DFT results

We ran PBE on orthorhombic GeO4Si (space group #20) and found that its E_f is -2.21 eV/atom.
When ZrTiMo2Si8 (space group Pm) is calculated with r²SCAN+rVV10 (remark: doubtful: it includes the strain energy of another functional's geometry), the E_f is -0.36 eV/atom.
When trigonal CdMnS2 (space group #156) is calculated with PBE, the E_f is -0.57 eV/atom.
We ran rVV10 on CdSb4Te7 (space group P-3m1) and found that its E_f is -0.15 eV/atom.
We ran PET-MAD-S 1.6 (machine-learned potential) on orthorhombic Hg3Se2SnTe2 (space group #47) and found that its E_f is -0.16 eV/atom.
We ran PBEsol on CaHfAs2 (space group R-3m) and found that its E_f is -1.16 eV/atom.
When TiTaSi4 (space group F222) is calculated with PBE, the E_f is -0.52 eV/atom.
We ran PBEsol on monoclinic GeO4Pb3 (space group #8) (remark: doubtful: it includes the strain energy of another functional's geometry) and found that its E_f is -1.11 eV/atom.